DFT results

Crystal; Symmetry; Case; Method; Result
BiGa2S4 (bismuth gallium sulfide); P4/nnc; (100)-oriented surface; band alignment in G0W0 (on r2SCAN's bands); "G0W0 ionization potential of the most stable surface 7.55 eV; G0W0 electron affinity 3.89 eV"
layered LiNbO2; -; (0001)-oriented surface; band alignment in G0W0 (on r2SCAN's bands); "G0W0 ionization potential of the most stable surface 2.01 eV; G0W0 electron affinity -0.45 eV"
NaAsF6; Fm-3m; (100) surface; band alignment in G0W0 (on r2SCAN's bands); "G0W0 ionization potential of the most stable surface 13.57 eV; G0W0 electron affinity of the most stable surface 1.89 eV"
BaPbSi2O6; Cmcm; (010)-oriented surface; band alignment in G0W0 (on r2SCAN's bands); "G0W0 ionization potential of the most stable surface 6.21 eV; G0W0 electron affinity of the most stable surface -0.14 eV"